compound, system, functional, remark, "log10 of the net rate per site in s⁻¹ at 150 °C, for this reaction in the absence of competing ones", "log10 of the net rate per site in s⁻¹ at 250 °C, for this reaction in the absence of competing ones", "log10 of the net rate per site in s⁻¹ at 350 °C, for this reaction in the absence of competing ones", "log10 of the net rate per site in s⁻¹ at 450 °C, for this reaction in the absence of competing ones"
amorphous HfO2 film surface with an areal OH density of 6.7/nm², "reaction C6H5FN* + H* → FC6H4NH2 at a full inhibitor layer of FC6H4NH2 (bound by FC6H4NH2 + OH* → C6H5NF* + H2O; 3.3 per nm²), 1.19 nm² cell", transition-state theory on r²SCAN+rVV10, this method missed its lab check on layers' densities and losses; one patch of a glass that a learned potential made; with estimated vibrations, -0.4, 2.9, 4.7, 5.9